Calculated properties

[DFT-PBEsol] the coincidence interface of B20 CoSi(001) with Ru(0001), matched at 5:15 surface cells, rotated by 11.6°, Ru strained by 2.5% and -1.4% (remark: the same calculation in r2SCAN missed its lab check; an idealized interface; the interface was relaxed in a higher electronic state; its electronic or magnetic state is unsure): W_ad = 4.02 J m⁻²
[vdW-DF-cx] C11b WSi2(110) / one sheet of graphene / C11b WSi2(110) junction, stack given bottom to top, 4:13:4 coincidence cells, strain up to 1.2%, sequential in-plane rotations 16° then 16° of the close-packed rows relative to the layer below, sheet referenced to its zigzag rows (remark: the same calculation in r2SCAN missed its lab check; an idealized interface; a lower structure may exist): work of adhesion (between the graphene and the upper WSi2) = 0.51 J/m²
[RPBE] the bcc W(110) / B20 CoSi(001) junction, listed from the bottom up, matched at 8:3 surface cells, strained by up to 1.9%, each crystal's close-packed rows turned from the last one's by 10° (remark: the same calculation in r2SCAN missed its lab check; an idealized interface): work of adhesion between lower W and upper CoSi = 3.42 J m⁻²
[DFT-PBEsol] bcc W(110) / Ir2Si-terminated MnP-type IrSi(101) junction, bottom-up layer order, 15:4 surface-cell ratio, up to 2.4% applied strain, close-packed rows parallel (remark: the same calculation in r2SCAN missed its lab check; an idealized interface; a lower structure may exist): work of adhesion between lower W and upper IrSi = 4.55 J m⁻²